At the r2SCAN meta-GGA level, the gold lithium germanide Au4Li4Ge (No. 139) shows an energy of formation of -0.4 eV per atom.
At the SevenNet-0 (machine-learned potential) level, NiPtSn8 intermetallic (No. 21) (remark: without LO-TO splitting) shows a top optical phonon of 140 cm⁻¹.